Calculations on ScRb₃I₆ in Fm3̄m (on the lattice of K3ScI6) with DFT-HSE06 yield a calculated electronic band gap of 3.6 eV.
Calculations on a 2D slab of ordered SnS₀.₂₅Se₁.₇₅ with DFT-HSE06 yield a calculated electronic band gap of 1.4 eV.
Calculations on ordered Zr₀.₅Ti₁.₅NbN₃ in P4/mmm (+4.5% uniaxial strain along [100], other dimensions held) with DFT-r2SCAN yield a calculated electronic band gap of 0.0 eV.
With DFT (LDA), we obtain for Ti2MoWCN in Imm2 (+1.5% biaxial strain in the (001) plane, other dimensions held) a calculated electronic band gap of 0.0 eV.